Simulation summary

bare Cu(110), reaction Ru(tmm)(CO)3 → C7H5O3Ru* + H* (by C-H scission; Ru(tmm)(CO)3 = tricarbonyl(trimethylenemethane)ruthenium), 1.08 nm² cell
functional: rev-vdW-DF2//r2SCAN+rVV10
remark: r2SCAN+rVV10 missed its lab check on barriers; a higher saddle may lie on the way
apparent activation energy relative to the separated reactants: -0.98 eV

bare TiN(100), (ethylcyclopentadienyl)(pyrrolyl)ruthenium adsorbed on a full inhibitor layer of acetylacetone (enol) (bound by Hacac → C5H7O2* + ½ H2; 3.4 per nm²), 1.78 nm² cell, gas at 10 Pa
functional: transition-state theory on r2SCAN+rVV10
remark: not checked against measurements; its electronic state is in doubt; with estimated vibrations
log10 of the fractional coverage of physisorbed or chemisorbed intact molecules in equilibrium with the gas at 250 °C, not counting reactions: -9.3

clean W(110), tetrakis(dimethylamido)hafnium adsorbed on a full inhibitor layer of octylphosphonic acid (bound by OctPO3H2 → PC8H18O3* + ½ H2; 5.4 per nm²), less one molecule per cell,, 1.48 nm² cell, gas at 10 Pa
functional: transition-state theory on optB88-vdW//r2SCAN+rVV10
remark: not checked against measurements; the reference layer relaxed to a lower form; with estimated vibrations
log10 of the fractional coverage of physisorbed or chemisorbed intact molecules in equilibrium with the gas at 250 °C, not counting reactions: -9.0

disordered RuO2 layer on Ru(0001), with 3.8 OH per nm² (a model of ruthenium's native oxide), carrying the product of MoCl5 → MoCl4* + Cl*, reaction MoCl4* + H2 → MoHCl3* + HCl, 1.57 nm² cell
functional: r2SCAN+rVV10
remark: one patch of a glass that a learned potential made; the precursor's own reaction is doubtful
Mo–H bond length of the newly formed bond in the product: 1.70 Å